First-principles data

When LaPtBi in P63mc is calculated with r2SCAN+rVV10, the spectral reflectance R(λ) at 450 nm is 42 %, the spectral reflectance R(λ) at 550 nm is 52 %, the spectral reflectance R(λ) at 633 nm is 57 % and the spectral reflectance R(λ) at 650 nm is 57 %.
When tetragonal HfPdPt in I4mm is calculated with r2SCAN, the spectral reflectance R(λ) at 450 nm is 38 %, the spectral reflectance R(λ) at 550 nm is 38 %, the spectral reflectance R(λ) at 633 nm is 41 % and the spectral reflectance R(λ) at 650 nm is 43 %.
We ran r2SCAN on tetragonal Zr₅Ru₄Pt in P4/mmm and found that its spectral reflectance R(λ) at 450 nm is 45 %, its spectral reflectance R(λ) at 550 nm is 47 %, its spectral reflectance R(λ) at 633 nm is 50 % and its spectral reflectance R(λ) at 650 nm is 52 %.
When tetragonal SrLaGe₄ in I4̄m2 is calculated with r2SCAN, the spectral reflectance R(λ) at 450 nm is 46 %, the spectral reflectance R(λ) at 550 nm is 48 %, the spectral reflectance R(λ) at 633 nm is 52 % and the spectral reflectance R(λ) at 650 nm is 52 %.
We ran r2SCAN on tetragonal lanthanum dicarbide in I4/mmm and found that its spectral reflectance R(λ) at 450 nm is 7 %, its spectral reflectance R(λ) at 550 nm is 62 %, its spectral reflectance R(λ) at 633 nm is 85 % and its spectral reflectance R(λ) at 650 nm is 86 %.
When trigonal HfZrSbP in P3̄m1 is calculated with r2SCAN, the spectral reflectance R(λ) at 450 nm is 42 %, the spectral reflectance R(λ) at 550 nm is 44 %, the spectral reflectance R(λ) at 633 nm is 44 % and the spectral reflectance R(λ) at 650 nm is 45 %.
When tetragonal germanium arsenide is calculated with r2SCAN, the spectral reflectance R(λ) at 450 nm is 64 %, the spectral reflectance R(λ) at 550 nm is 61 %, the spectral reflectance R(λ) at 633 nm is 56 % and the spectral reflectance R(λ) at 650 nm is 57 %.
When orthorhombic Hf₃MoZn₂ in Cmmm is calculated with r2SCAN, the spectral reflectance R(λ) at 450 nm is 53 %, the spectral reflectance R(λ) at 550 nm is 50 %, the spectral reflectance R(λ) at 633 nm is 48 % and the spectral reflectance R(λ) at 650 nm is 48 %.